DFT results

Al2 In2 P1 Sb3 (Pmm2) was studied in GGA-PBEsol, where its bulk elastic modulus equals 53 GPa.
Eu4AgAs (Cmmm) was studied in r²SCAN+D3(BJ) (remark: without LO-TO splitting), where its maximum zone-center phonon frequency (no LO-TO splitting) equals 126 cm^-1.
Within r²SCAN+D3(BJ), Ag1 Li1 O1 (F-43m) (remark: doubtful: it includes the strain energy of another functional's geometry) is found to have a mixing energy relative to Li2O and Ag2O in the Fm-3m structure of 220.6 meV per atom.
Nb2VBi (P4/mmm) was studied in r²SCAN+SOC, where its density of states N(E) averaged over approximately EF ± 0.4 eV equals 0.665 states/eV per atom.
Al5P3As2 (C2) (on the lattice of Ga5P3As2) was studied in r²SCAN, where its nearest-neighbor distance averaged over all atoms equals 2.381 Å and its average distance from the Al site to its 4 nearest neighbors equals 2.397 Å.
Within GGA-PBEsol, SrGeF6 (Fm-3m) (-1.2% biaxial strain in the (111) plane) is found to have an E_strained − E_unstrained of 0.611 meV per atom and a mean in-plane normal stress in the tension-positive convention of -0.435 GPa.
Mo1 Rh1 (P4/mmm) was studied in PBEsol+DMFT, where its largest long-lived d-shell local moment in the paramagnetic state equals 0.045 Bohr magnetons, its max. d-shell μ_inst equals 1.774 Bohr magnetons and its quasiparticle mass renormalization equals 1.135.
ordered Ba0.75Ca0.25 (Pmm2) was studied in LDA (remark: doubtful), where its avg. Fermi velocity vF equals 2.150 10⁵ m/s.